Task: estimate the r2SCAN meta-GGA result for AlCo8 (space group I4/mmm).
Answer: energy of the cheapest swap of two unlike atoms 0.14 eV

Q: What does r2SCAN meta-GGA give for Ni3Ti2 (space group Cmcm)?
A: The volume is 13 Å³ per atom.

Q: What does r2SCAN meta-GGA give for HfBe2N2 (space group R-3m)?
A: The formation energy is -1.0 eV per atom.

Task: estimate the DFT-LDA result for a neutral vacant palladium site (VPd) in Pd3Ta (space group P63/mmc).
Answer: change of the net moment by a vacancy 0.00 μB